## α-Ge, Cu on a lattice site, at the measured lattice, charge -1, spin 1, about C3v symmetry, nucleus: Ge with 1 Cu at 2.31 Å and 3 Ge at 2.45 Å, 2.31 Å from the atom with the most spin
PBEsol on HSE06 geometries results
remark: the ground state is unsure; probably depends on the cell's size; sensitive to the k-mesh; rough, as it's sensitive to the k-mesh; the isotropic part lacks core polarization
isotropic ⁷³Ge hyperfine coupling a: 2.83 MHz
axial ⁷³Ge hyperfine coupling b (A∥ = a + 2b): 0.06 MHz

## rutile GeO2 [P42/mnm], Cd on Ge's site, charge -1, spin 1/2, about D2h symmetry, nucleus: Ge with 6 O at 1.83 to 1.93 Å, 2.92 Å from the atom with the most spin, mean of 2 alike
DD-PBE0 on HSE06 geometries results
remark: the isotropic part lacks core polarization
isotropic ⁷³Ge hyperfine coupling a: 11.0 MHz
axial ⁷³Ge hyperfine coupling b (A∥ = a + 2b): -0.12 MHz

## zincblende SiGe, W dopant on a Si site, an ordered alloy, charge 0, spin 1, about Td symmetry, nucleus: Ge with 3 Si at 2.40 Å and 1 W at 2.49 Å, 2.49 Å from the atom with the most spin, mean of 4 alike
DFT-HSE06 results
remark: the isotropic part lacks core polarization
isotropic ⁷³Ge hyperfine coupling a: 16.0 MHz
axial ⁷³Ge hyperfine coupling b (A∥ = a + 2b): 0.87 MHz